Simulation summary

Within optB88-vdW, a sheet of RuS (P4/nmm) (4 layers) is found to have a density of states within about 0.2 eV of the Fermi level of 0.307 states/eV per atom.
Within hybrid DFT (HSE06), the IrThSi3(100) surface (#107) (film 6.4 angstroms in thickness) is found to have a density of states within about 0.2 eV of the Fermi level of 0.439 states/eV per atom.
A (10-10) film of KCoCl3 (about 12 Å thick (on the ordered crystal's own axes)) was studied in DFT-PBEsol, where its density of states within about 0.2 eV of the Fermi level equals 0.848 states/eV per atom, its spin polarisation near the Fermi level equals -94.44 % and its largest spin moment on one atom equals 2.451 μB.
the Nb2HfCN2(110) surface (#107) (film 11.1 angstroms in thickness) was studied in DFT-PBEsol, where its density of states within about 0.2 eV of the Fermi level equals 0.277 states/eV per atom.
WNb (#129) was studied in MS1, where its density of states within about 0.2 eV of the Fermi level equals 0.599 states/eV per atom.
Within DFT-PBEsol, the Sn2Rh4YCa(11-20) surface (#187) (film 11.1 angstroms in thickness) is found to have a density of states within about 0.2 eV of the Fermi level of 0.708 states/eV per atom.
Within hybrid DFT (HSE06), the NiCo5Mn6(001) surface (#71) (film 6.0 angstroms in thickness) is found to have a density of states within about 0.2 eV of the Fermi level of 0.171 states/eV per atom and a largest spin moment on one atom of 3.944 μB.
MoNb4 (#87) was studied in HISS, where its density of states within about 0.2 eV of the Fermi level equals 0.950 states/eV per atom.
the Co4Fe(0001) surface (#166) (film 4.0 angstroms in thickness) was studied in DFT (r2SCAN), where its density of states within about 0.2 eV of the Fermi level equals 0.817 states/eV per atom, its spin polarisation near the Fermi level equals -63.16 % and its largest spin moment on one atom equals 3.003 μB.
Within DFT (LDA), IrPtNi2Al4 (I4mm) is found to have a density of states within about 0.2 eV of the Fermi level of 0.445 states/eV per atom.
Within DFT (r2SCAN), a (010) surface slab of ZrAuInTe3 (around 8 Å in thickness, indices relative to the ordered structure's axes, outermost In exchanged for Hg) is found to have a density of states within about 0.2 eV of the Fermi level of 0.481 states/eV per atom.
NiV (#129) was studied in PBEsol+SOC, where its density of states within about 0.2 eV of the Fermi level equals 0.879 states/eV per atom.
the Ni3PtFe3(100) surface (#107) (film 6.4 angstroms in thickness) was studied in r2SCAN+rVV10, where its density of states within about 0.2 eV of the Fermi level equals 0.733 states/eV per atom, its spin polarisation near the Fermi level equals -52.54 % and its largest spin moment on one atom equals 3.291 μB.
Within hybrid DFT (HSE06), the Sc2N(11-20) surface (#166) (film 4.8 angstroms in thickness) is found to have a density of states within about 0.2 eV of the Fermi level of 0.818 states/eV per atom.
the FeV4Ge3(100) surface (#140) (film 9.4 angstroms in thickness) was studied in DFT-PBEsol, where its density of states within about 0.2 eV of the Fermi level equals 1.014 states/eV per atom, its spin polarisation near the Fermi level equals -1.63 % and its largest spin moment on one atom equals 1.964 μB.
the Ni2PtFe(100) surface (#119) (film 3.6 angstroms in thickness) was studied in hybrid DFT (HSE06), where its density of states within about 0.2 eV of the Fermi level equals 0.218 states/eV per atom, its spin polarisation near the Fermi level equals 18.29 % and its largest spin moment on one atom equals 3.520 μB.
the Al3FeTi2(10-10) surface (#194) (film 13.1 angstroms in thickness) was studied in DFT (LDA), where its density of states within about 0.2 eV of the Fermi level equals 1.175 states/eV per atom, its spin polarisation near the Fermi level equals 0.81 % and its largest spin moment on one atom equals 0.054 μB.
The (100) surface of HfTa2Ge2 (P4/mbm) (6.9 Å film) was studied in DFT (LDA), where its density of states within about 0.2 eV of the Fermi level equals 0.818 states/eV per atom.
Within hybrid DFT (HSE06), a (110) surface slab of Ir2WTi3 (≈9-Å-thick layer, film plane {110} in the underlying cubic frame, outermost Ir exchanged for Ni) is found to have a density of states within about 0.2 eV of the Fermi level of 0.655 states/eV per atom.
the AlCoRu(001) surface (#63) (film 10.6 angstroms in thickness) was studied in DFT-PBEsol, where its density of states within about 0.2 eV of the Fermi level equals 1.077 states/eV per atom, its spin polarisation near the Fermi level equals -23.99 % and its largest spin moment on one atom equals 1.592 μB.
the Hf2Se3(010) surface (#11) (film 7.3 angstroms in thickness) was studied in hybrid DFT (HSE06), where its density of states within about 0.2 eV of the Fermi level equals 0.248 states/eV per atom.
Within r2SCAN+SOC, the ZnPd2Ta(110) surface (#123) (film 6.0 angstroms in thickness) is found to have a density of states within about 0.2 eV of the Fermi level of 0.604 states/eV per atom.
the Mg2BaSi2(100) surface (#139) (film 6.9 angstroms in thickness) was studied in hybrid DFT (HSE06), where its density of states within about 0.2 eV of the Fermi level equals 0.390 states/eV per atom.
The (100) surface of YZn4Ga2 (Cmmm) (10.1 Å film) was studied in DFT (r2SCAN), where its density of states within about 0.2 eV of the Fermi level equals 0.337 states/eV per atom.
The (110) surface of Pt4Au5 (I4/mmm) (12.1 Å film) was studied in DFT (r2SCAN) (remark: doubtful), where its density of states within about 0.2 eV of the Fermi level equals 0.699 states/eV per atom.
Within DFT-PBEsol, a (110) surface slab of Al2CuAg3 (film thickness ~9 Å, plane indexed on the ordered lattice) (remark: doubtful) is found to have a density of states within about 0.2 eV of the Fermi level of 0.314 states/eV per atom.
Within DFT-PBEsol, the (100) surface of BaPd2P4 (I4/mmm) (10.2 Å film) is found to have a density of states within about 0.2 eV of the Fermi level of 0.217 states/eV per atom.
An ultrathin sheet of ReMo2S4Se2 (#8) (1 monolayer) was studied in optB88-vdW, where its density of states within about 0.2 eV of the Fermi level equals 0.538 states/eV per atom.
A (11-20) film of W2Al (about 13 Å thick ({110} on the underlying cubic axes), with Ge for the outermost Al) was studied in hybrid DFT (HSE06), where its density of states within about 0.2 eV of the Fermi level equals 0.342 states/eV per atom.
Within hybrid DFT (HSE06), Ga4CuRh3 (#139) is found to have a density of states within about 0.2 eV of the Fermi level of 0.186 states/eV per atom.
the AgPd5Sc4(110) surface (#123) (film 9.3 angstroms in thickness) was studied in rev-vdW-DF2 (remark: doubtful), where its density of states within about 0.2 eV of the Fermi level equals 0.545 states/eV per atom.
Within r2SCAN+D3(BJ), the (11-20) surface of Ta4AuSiC2 (P-6m2) (4.8 Å film) is found to have a density of states within about 0.2 eV of the Fermi level of 0.377 states/eV per atom.